{"compound": "TiS2", "space_group": "I-42d", "method": "GFN1-xTB (tight binding)", "remark": "doubtful: it relaxed to a cell whose proportions differ from the given one's by over 8%", "hole mass (harmonic mean over directions) [m_e]": 2.560}
{"compound": "Cs2CO3", "space_group": "P63/mcm", "method": "DFT (PBEsol)", "hole mass (harmonic mean over directions) [m_e]": 1.861}
{"compound": "CuYCl4", "space_group": "P2/m", "method": "optB88-vdW", "remark": "doubtful", "hole mass (harmonic mean over directions) [m_e]": 2.692}
{"compound": "Mg3InGaO6", "space_group": "R3m", "method": "DFT (PBE)", "remark": "doubtful", "hole mass (harmonic mean over directions) [m_e]": 2.286}
{"compound": "AgBi2S3Br", "space_group": "P21/m", "system": "under uniaxial strain of +2.4% in the [100] direction", "method": "MS2", "remark": "doubtful", "hole mass (harmonic mean over directions) [m_e]": 0.574}
{"compound": "ordered PbZnS0.5Te1.5", "space_group": "Pm", "method": "DFT (PBEsol)", "hole mass (harmonic mean over directions) [m_e]": 0.350}
{"compound": "ordered Sc0.8In0.2N", "space_group": "R-3m", "system": "under uniaxial strain of +0.5% in the [11-20] direction", "method": "DFT-LDA", "hole mass (harmonic mean over directions) [m_e]": 0.377, "energy relative to the unstrained cell [meV/atom]": 0.303, "uniaxial stress, positive in tension [GPa]": 1.927}
{"compound": "ScNbO4", "space_group": "Cmmm", "system": "+2.4% (010) biaxial strain", "method": "r2SCAN meta-GGA", "hole mass (harmonic mean over directions) [m_e]": 2.075}
{"compound": "GaAlPSb", "space_group": "Pmm2", "method": "DFT (PBE)", "hole mass (harmonic mean over directions) [m_e]": 0.160}
{"compound": "ZrTiO4", "space_group": "Cmmm", "system": "+1.5% uniaxial strain along [010]", "method": "DFT (PBEsol)", "hole mass (harmonic mean over directions) [m_e]": 2.143, "energy relative to the unstrained cell [meV/atom]": 2.982, "uniaxial stress, positive in tension [GPa]": 5.845}
{"compound": "ordered SrHf0.5Ti0.5O3", "space_group": "Pmm2", "system": "under uniaxial strain of -1% in the [010] direction", "method": "DFT (PBE)", "remark": "doubtful", "hole mass (harmonic mean over directions) [m_e]": 1.292}
{"compound": "Föppl-structure LiO", "system": "under uniaxial strain of +0.5% in the [11-20] direction", "method": "r2SCAN meta-GGA", "remark": "doubtful", "hole mass (harmonic mean over directions) [m_e]": 2.750}